Q: What does LAK on r2SCAN geometries give for an O atom (bonded to 2 Ga; 3.52 Å from the defect) at an O vacancy (charge 0; the missing O was bonded to 3 Ga; nearest metals Ga at 2.1 Å, Ga at 2.1 Å, Ga at 2.3 Å, Ga at 3.0 Å and Ga at 3.2 Å) in Ga2O3 in the amorphous phase (remark: such values missed their lab check; a learned potential made the glass)?
A: The ¹⁷O QCC (C_Q) is -5.70 MHz.

Task: estimate the HISS result for V_W in tungstenite (WS2) (P63/mmc) (spin magnetic moments of 0 and 1 μB in charge states 0 and -1, respectively) (remark: such values missed their lab check).
Answer: Eem for electron capture at q = 0 (vertical, if radiative) 1.34 eV, vertical photoionization energy for electron emission from charge state -1 1.51 eV, vertical luminescence energy for valence-band hole capture, initial defect charge -1 0.13 eV and optical ionization energy (vertical) for hole detrapping from charge 0 0.31 eV

Task: estimate the BEEF-vdW on rescaled rev-vdW-DF2 geometries result for one Sn atom filling a single Si vacancy 5.0 Å beneath the Ni/Si-terminated (010) facet of NiSi (indexed with b < a < c) (remark: the same calculation in rev-vdW-DF2 missed its lab check on pure metals).
Answer: E_sub (Sn replacing Si, solid α-Sn and solid Si references) 1.39 eV

Task: estimate the DD-r2SCAN result for the Sr_Hf–V_O center in monoclinic HfO2 (P21/c) (O site, CN = 3 (Hf), d_avg = 2.08 Å, M = 0 μB (q = 0), 1 μB (q = -1)) (remark: such values missed their lab check).
Answer: relaxation energy in charge state 0, from the equilibrium geometry of charge state -1 1.37 eV, Huang–Rhys factor S for relaxation in charge state 0 from the geometry of charge state -1 44, ħω_eff, charge state q = 0, along the 0/-1 configuration coordinate 26 meV, relaxation energy in charge state -1, from the equilibrium geometry of charge state 0 1.42 eV, Huang–Rhys factor S for relaxation in charge state -1 from the geometry of charge state 0 43 and ħω_eff, charge state q = -1, along the 0/-1 configuration coordinate 29 meV

Q: What does rev-vdW-DF2 give for scission of SiH3CH3* into CH3* and SiH3* on Si-terminated MoSi2 (112) in its tetragonal form, precovered with 1.8 C6H6 per nm² (periodic surface cell of 1.65 square nanometres) (remark: this method missed its lab check on clean surfaces' barriers)?
A: The Ea from the adsorbed reactant is 1.62 eV and the transition-state energy referenced to the vapor-phase reactant is 1.20 eV.

Q: What does PBEsol ΔSCF on r2SCAN+rVV10 geometries give for an N atom (in C8H21N3Ta; bonded to 2 C and Ta) of the adsorbed product of the step N-Ta(NtBu)(NEt2)2* + NH3 → N-Ta(NtBu)(NH2)(NEt2)* + HNEt2 (earlier: Ta(NtBu)(NEt2)3 binds at N-H and loses NEt2 as HNEt2) on β-Si3N4(0001) surface with 6.0 NH2 and 6.0 NH groups per nm² (θ = 0.67 nm⁻²) (remark: its lab check passed, but had no case like this; the product may have lower forms)?
A: The N 1s BE (vs. E_vac of the adsorbate-free surface, one-point calibration to experiment) is 402.31 eV and the N 1s relative binding energy (substrate line set to zero) is 1.76 eV.

Q: What does RPBE//rev-vdW-DF2 give for the reaction of adsorbed Ru(hfac) with adsorbed O giving adsorbed Ru and adsorbed CF3C(O)2CHC(CF3)O on Ru(0001) (hfac: hexafluoroacetylacetonate) (remark: the saddle is only one stage's, and another may be higher; the barrier may be far too high, as the path may not begin at the reactant's lowest pose; DFT didn't follow the whole path)?
A: The reaction barrier referenced to the separately adsorbed reactants is 1.38 eV.

Q: What does HSE06-D3(BJ)//r2SCAN+rVV10 give for the reaction YBr* + F* + HBr(g) → YBr2* + HF(g) at a top Y atom (originally bonded to 8 F) on YF3(010) (in-plane supercell area: 1.66 nm2) (remark: not checked against measurements)?
A: The reaction energy of ligand uptake is -0.10 eV.

Q: What does PBE0-D3(BJ)/SMD//B3LYP-D4 give for the aqueous cleavage of the Si-O bond of Si(CH2Cl)(CH3)2-OSiH3 (a cluster model of a silylated oxide or low-k film) by acid hydrolysis with H3O⁺ (3 further explicit waters, etchant at 1 mol/L, direct path with no adduct) (remark: this method missed its lab check; probably too high, as the hydronium must stay beside the bond)?
A: The Gibbs free energy of association of the separated reactants into the reactant complex at 25 °C is 29.8 kJ/mol, the TS ΔG relative to infinitely separated reactants, Si-O bond formation, Si-O bond cleavage and H transfer, 25 °C is 101.2 kJ/mol and the Gibbs free energy change from the separated reactants to the product complex at 25 °C is 44.0 kJ/mol.

Task: estimate the HSE06 on r2SCAN geometries result for an O atom (bonded to 2 Ga and 2 Zn; 3.81 Å from the defect) at an O vacancy with one H 2.6 Å away (charge -1; as H on metal; the missing O was bonded to 3 Ga; the metals nearest to the vacant site are Ga at 1.4 Å, Ga at 1.6 Å, Ga at 2.2 Å, Ga at 3.4 Å and Zn at 3.4 Å) in amorphous oxide of Ga and Zn in the atomic ratio 2:1 (remark: such values missed their lab check; a learned potential made the glass; metals trap two of the electrons).
Answer: ¹⁷O QCC (C_Q) 3.87 MHz

Task: estimate the r2SCAN with a full core hole result for an O atom (neighbours Ga at 1.81 Å (which has 4 O), Ga at 1.85 Å (3 O), In at 2.24 Å (6 O); 3.26 Å from the defect) at an O vacancy (charge 0; the missing O was bonded to 1 In and 2 Ga; nearest metals Ga at 1.7 Å, Ga at 1.8 Å, In at 2.6 Å, In at 3.2 Å and Zn at 3.5 Å) in non-crystalline In–Ga–Zn oxide with [In]:[Ga]:[Zn] = 2:3:1 (remark: such values missed their lab check; a learned potential made the glass).
Answer: O K-edge NEXAFS onset shift referenced to the same atom without the defect -0.30 eV and O K-edge XAS spectral centroid relative to that of the same atom in the absence of the defect 0.33 eV

Task: estimate the r2SCAN on r2SCAN+rVV10 geometries result for a C atom (bonded to 3 H and C) of intact adsorbed EtSH on bare Cu2O(111) (coverage 0.81 per nm²) (remark: another termination may be more stable; the surface is metastable, as it has a lower form).
Answer: Bader atomic charge q(C) in the electronic ground state -0.06 e, Bader atomic charge q(C) in the core-hole final state, hole charge counted -1.11 e and core-hole-induced increase in the adsorbate's Bader electron count (overestimates CT) 0.19

Task: estimate the LAK on r2SCAN geometries result for an O atom (bonded to 2 Ga and 1 Zn at 1.82 to 2.00 Å) in amorphous oxide of Ga and Zn in the atomic ratio 1:2 (defect-free, melt-quenched sample 5) (remark: such values missed their lab check; a learned potential made the glass).
Answer: ¹⁷O QCC (C_Q) 5.07 MHz

Task: estimate the optB88-vdW//rev-vdW-DF2 result for the reaction Co(EtCp)2* → Co(cyclo[C(CHCH3)CHCHCHCH])(EtCp)* + H* on Si-terminated CoSi2(111) precovered with 5.4 Cl per nm² (periodic surface cell of 1.49 square nanometres) (remark: the same calculation in rev-vdW-DF2 missed its lab check on clean surfaces' barriers).
Answer: transition-state energy referenced to the vapor-phase reactant -1.83 eV and ETS(covered) − ETS(clean), both relative to the gas phase -1.26 eV

Q: What does DFT-r2SCAN give for oxygen at an interstitial site near the junction of monoclinic-phase HfO2(001) and amorphous SiO2 (2.3 Å into the monoclinic HfO2 from interface 2, bonded to 3 Hf at charge 0, bonded to 3 Hf at charge -2, Fermi level at the VBM of monoclinic HfO2, against O2 molecules) (remark: one site in one model; the defect moves or rebonds away from this site; not checked against measurements)?
A: The defect formation energy in charge state 0 is 0.84 eV and the defect formation energy in charge state -1 is 2.17 eV.

Task: estimate the r2SCAN+rVV10 result for the polar Pca2₁ phase of HfO2 with 3.12 cat.% Be and compensating vacancies on 1.56% of O sites (biaxially strained (-2%) (001) film, single Hf31BeO63 SQS, coherent polarization reversal through the tetragonal structure) (remark: not checked against measurements; the tetragonal structure is distorted).
Answer: ferroelectric switching barrier 60.5 meV per formula unit, energy difference between the reversed and initial states at fixed dopant positions 5.7 meV per formula unit and c-axis spontaneous polarization, half the polarization change on switching 55.7 μC/cm2